Compound, Symmetry, Method, Result
potassium magnesium sulfide K2Mg3S4, "P2/c, No. 13", r2SCAN + SOC, magnitude of the valence-band spin splitting 0.00 meV; k-linear spin-splitting coefficient of the valence band 0.00 eV Å; spin-orbit-induced spin splitting in the conduction band 0.00 meV; spin-splitting coefficient α for conduction electrons 0.00 eV Å
LaAgPF, P4/nmm, r2SCAN + SOC, magnitude of the valence-band spin splitting 0.00 meV; k-linear spin-splitting coefficient of the valence band 0.00 eV Å; spin-orbit-induced spin splitting in the conduction band 0.00 meV; spin-splitting coefficient α for conduction electrons 0.00 eV Å
zirconium niobium chloride ZrNb6Cl18, "R-3, No. 148", r2SCAN + SOC, magnitude of the valence-band spin splitting 0.00 meV; k-linear spin-splitting coefficient of the valence band 0.00 eV Å; spin-orbit-induced spin splitting in the conduction band 0.00 meV; spin-splitting coefficient α for conduction electrons 0.00 eV Å
Li5S2Cl, "P2_1/c, No. 14", r2SCAN + SOC, magnitude of the valence-band spin splitting 0.00 meV; k-linear spin-splitting coefficient of the valence band 0.00 eV Å; spin-orbit-induced spin splitting in the conduction band 0.00 meV; spin-splitting coefficient α for conduction electrons 0.00 eV Å
Li2SrP2O7, "R32, No. 155", r2SCAN + SOC, magnitude of the valence-band spin splitting 9 meV; spin-orbit-induced spin splitting in the conduction band 0.00 meV
K5OIBr2, "Immm, No. 71", r2SCAN + SOC, magnitude of the valence-band spin splitting 0.00 meV; k-linear spin-splitting coefficient of the valence band 0.00 eV Å; spin-orbit-induced spin splitting in the conduction band 0.00 meV; spin-splitting coefficient α for conduction electrons 0.00 eV Å
RaH2Cl4, "Fddd, No. 70", r2SCAN + SOC, magnitude of the valence-band spin splitting 0.00 meV; k-linear spin-splitting coefficient of the valence band 0.00 eV Å; spin-orbit-induced spin splitting in the conduction band 0.00 meV; spin-splitting coefficient α for conduction electrons 0.00 eV Å
Al6(BO3)5F3, P63/m, r2SCAN + SOC, magnitude of the valence-band spin splitting 0.00 meV; k-linear spin-splitting coefficient of the valence band 0.00 eV Å; spin-orbit-induced spin splitting in the conduction band 0.00 meV; spin-splitting coefficient α for conduction electrons 0.00 eV Å
NaAlP2O7, P21/c, r2SCAN + SOC, magnitude of the valence-band spin splitting 0.00 meV; k-linear spin-splitting coefficient of the valence band 0.00 eV Å; spin-orbit-induced spin splitting in the conduction band 0.00 meV; spin-splitting coefficient α for conduction electrons 0.00 eV Å
francium copper chloride FrCuCl2, "Cmcm, No. 63", r2SCAN + SOC, magnitude of the valence-band spin splitting 0.00 meV; k-linear spin-splitting coefficient of the valence band 0.00 eV Å; spin-orbit-induced spin splitting in the conduction band 0.00 meV; spin-splitting coefficient α for conduction electrons 0.00 eV Å
potassium thallium lanthanum fluoride K2TlLaF8, "P2/m, No. 10", r2SCAN + SOC, magnitude of the valence-band spin splitting 0.00 meV; k-linear spin-splitting coefficient of the valence band 0.00 eV Å; spin-orbit-induced spin splitting in the conduction band 0.00 meV; spin-splitting coefficient α for conduction electrons 0.00 eV Å
C9H9NO4, P-1, r2SCAN + SOC, magnitude of the valence-band spin splitting 0.00 meV; k-linear spin-splitting coefficient of the valence band 0.00 eV Å; spin-orbit-induced spin splitting in the conduction band 0.00 meV; spin-splitting coefficient α for conduction electrons 0.00 eV Å
Ca2(O2)F2, "C2/m, No. 12", r2SCAN + SOC, magnitude of the valence-band spin splitting 0.00 meV; k-linear spin-splitting coefficient of the valence band 0.00 eV Å; spin-orbit-induced spin splitting in the conduction band 0.00 meV; spin-splitting coefficient α for conduction electrons 0.00 eV Å
cesium barium indium bromide Cs2BaIn2Br6, "C2/m, No. 12", r2SCAN + SOC, magnitude of the valence-band spin splitting 0.00 meV; k-linear spin-splitting coefficient of the valence band 0.00 eV Å; spin-orbit-induced spin splitting in the conduction band 0.00 meV; spin-splitting coefficient α for conduction electrons 0.00 eV Å
Li3IO4, "Pmn2_1, No. 31", r2SCAN + SOC, magnitude of the valence-band spin splitting 5 meV; spin-orbit-induced spin splitting in the conduction band 13 meV; spin-splitting coefficient α for conduction electrons 0.28 eV Å
C18H15Cl6NO5, "P1, No. 1", r2SCAN + SOC, magnitude of the valence-band spin splitting 0.00 meV; spin-orbit-induced spin splitting in the conduction band 0.00 meV